Task: estimate the r2SCAN+rVV10 result for the reaction C5HF6O2* + H2 → Hhfac + H* at a full inhibitor layer of hexafluoroacetylacetone (enol) (bound by Hhfac → C5HO2F6* + ½ H2; 2.6 per nm²) on bare Mo(110) (1.54 nm² cell) (remark: this method missed its lab check on layers' densities and losses).
Answer: activation barrier from the adsorbed state 1.30 eV, energy of the transition state with respect to the separated reactants 0.81 eV, greatest barrier out of a local minimum on the reaction path 2.18 eV, energy of the adsorbed products relative to the separated reactants -0.20 eV, E(separated products) − E(separated reactants) 3.07 eV and by-product desorption energy 3.27 eV